DFT results

HfTeS2 (P2_1/m), neutral Te vacancy, 32-atom supercell; PBE+D3(BJ); average DOS within approximately ±0.4 eV of the Fermi level 0.072 states/eV per atom
HfCo2 (Fd-3m); PBEsol; average DOS within approximately ±0.4 eV of the Fermi level 1.223 states/eV per atom; highest spin moment of any atom 0.651 μB
LaScIr4 (F-43m); PBEsol; average DOS within approximately ±0.4 eV of the Fermi level 0.750 states/eV per atom
Sr2Pt5Cd5 (Amm2), Ba-on-Sr substitution, 25% Ba doping; PBEsol; average DOS within approximately ±0.4 eV of the Fermi level 0.409 states/eV per atom